| formula | system | theory | remark | result |
|---|---|---|---|---|
| the reaction CH3N(CH2)CH2* → CH3N(CH)CH2* + H* on Al-terminated Ni2Al3(10-11) | - | RPBE//rev-vdW-DF2 | not checked against measurements | energy change of the surface reaction, each species adsorbed on its own 0.40 eV |
| hydroxylated α-Al2O3(0001) surface (15.3 bridging OH nm⁻²) | reaction O-H* + AlMe3 → O-AlMe2* + CH4 (first ligand exchange), 1.37 nm² cell | HSE06-D3(BJ)//r2SCAN+rVV10 | not checked against measurements | reaction energy from separated reactants to separated products, best site found -2.74 eV |